| Crystal | Symmetry | Case | measured | Functional | Remark | Result |
|---|---|---|---|---|---|---|
| rhombohedral barium titanium oxide | - | under uniaxial strain of +3% in the [0001] direction, other dimensions fixed | - | DFT-PBE | doubtful | hole mass (harmonic mean over directions) 1.292 m_e |
| TiPdGe | F-43m | - | - | DFT (LDA) | - | hole mass (harmonic mean over directions) 0.819 m_e; shear modulus (Hill average) 58.38 GPa; Young's modulus (Hill average) 156.4 GPa; elastic constant C11 209.5 GPa; elastic constant C12 138.6 GPa |
| hexagonal cadmium(II) sulfide | P63mc | - | CdS (wurtzite, zincblende): hole mass 0.8 m_e (300 K) | PBE+D3 | - | hole mass (harmonic mean over directions) 0.326 m_e |
| trigonal HgZn2S3 | P3m1 | - | - | DFT-PBEsol | - | hole mass (harmonic mean over directions) 0.278 m_e; shear modulus (Hill average) 25.70 GPa; Young's modulus (Hill average) 68.72 GPa; elastic constant C11 105.7 GPa; elastic constant C12 48.96 GPa |